{"formula": "K2TeI3Br", "sg": "Fmm2", "xc": "r²SCAN", "V/N [A^3/atom]": 42.7}